Simulation summary

1. natively oxidized Cu (modeled by Cu2O(100), 5.6 μ-OH/nm²) vs SiOCH (modeled by methylated a-SiO2, 2.8 Si-CH3/nm², 1.4 OH/nm²), initial uptake of bis(ethylcyclopentadienyl)ruthenium after the inhibitor butylphosphonic acid (100 Pa; a layer with a one-molecule gap in each cell wherever it stays, which leaves SiOCH with none), precursor at 10 Pa: transition-state theory on optB88-vdW//r2SCAN+rVV10 (no better than guessing on published processes) (remark: r2SCAN+rVV10 missed its lab check on sticking probabilities; first steps on ideal surfaces, not a film's selectivity; one patch of a glass that a learned potential made; the slab may have a lower form; this approach missed its lab check on selectivity; uptake on SiOCH may be too high; uptake on oxidised Cu is rough) base-10 logarithm of the oxidized-Cu-to-SiOCH uptake rate ratio at 250 °C -13.9, base-10 logarithm of the oxidized-Cu-to-SiOCH uptake rate ratio at 350 °C -12.4